Q: What does transition-state theory on rev-vdW-DF2//r2SCAN+rVV10 give for the reaction [C8H11O2Si]* + Ru(tmm)(CO)3 → [C8H11O2Si]Ru(tmm)(CO)2* + CO (Ru(tmm)(CO)3 = tricarbonyl(trimethylenemethane)ruthenium) at a full inhibitor layer of trimethoxy(phenyl)silane (bound by SiPh(OMe)3 + H* → SiC8H11O2* + CH4O; 2.1 per nm²), less one molecule per cell, on OH-terminated amorphous SiO2 (4.1 OH nm⁻²) (1.45 nm² cell, gas at 10 Pa) (remark: not checked against measurements; an unconfirmed saddle; one patch of a glass that a learned potential made; the reference layer relaxed to a lower form; the separated products may be too high; the slab has a lower form; with estimated vibrations)?
A: The log10(r_net / s⁻¹) per site at 150 °C, competing reactions neglected is -22.0, the log10(r_net / s⁻¹) per site at 250 °C, competing reactions neglected is -18.1 and the log10(r_net / s⁻¹) per site at 350 °C, competing reactions neglected is -15.5.